We ran HSE on Na atom adsorbed on the surface of a freestanding 1T-PtSe2 monolayer (remark: such sites, shapes and spins missed their lab check) and found that its Na height above the top atomic layer in charge state 0 is 2.06 angstrom, its Bader partial charge on the Na atom, cell charge 0 is 0.85 e, its N_↑ − N_↓ (q = -1) is 0.0 Bohr magnetons, its Na–Se bond length to the nearest neighbor (q = -1) is 2.88 angstrom, its Na height above the top atomic layer in charge state -1 is 2.02 angstrom and its Bader partial charge on the Na atom, cell charge -1 is 0.80 e.